First-principles data

Task: estimate the r²SCAN result for Li2Hg2GeSe5 in C2, monoclinic.
Answer: net moment 0.0 μB per atom

Task: estimate the BSE on r2SCAN result for CsCl-type NH4F.
Answer: linear dichroism of the N K edge 0.000 Mb and depth of the N K edge's first peak under the conduction band by the Bethe-Salpeter equation 1.3 eV

Task: estimate the HSE result for InNbOF4 in P21/c, monoclinic.
Answer: calculated least direct gap 3.07 eV

Q: What does r2SCAN+rVV10 give for ordered Ba0.5Sr0.5Bi3 in Fm-3m, cubic?
A: The energy of formation is -0.5 eV per atom.